Simulation summary

crystal; space group; method; bulk modulus K [GPa]
BeSiSb2; I-42d; r2SCAN meta-GGA; 62
CuBe2GaSe4; #82; r2SCAN meta-GGA; 75
Pb4TiO6; Cc; r2SCAN meta-GGA; 33
GaPbBi; #107; r2SCAN+rVV10; 48
NiCoS4; #14; r2SCAN meta-GGA; 104
BaNb5O8; #83; r2SCAN meta-GGA; 187
La2GeP; #63; r2SCAN meta-GGA; 70
LiY4Ni3; I4/mmm; r2SCAN meta-GGA; 69
Hf3NbAl2C2; P3m1; GGA-PBEsol; 154
YbSe2; #129; r2SCAN meta-GGA; 66
Cr3S4-type FeTi2S4; C2/m; r2SCAN meta-GGA; 72
Gd3InO6; #148; r2SCAN meta-GGA; 147
MgRuF6; R-3; r2SCAN meta-GGA; 29
AgGaTeS; Cc; r2SCAN+rVV10; 58
Nb3Mo3Ge2; #155; r2SCAN meta-GGA; 219
Ni2IO6; #58; r2SCAN+U; 124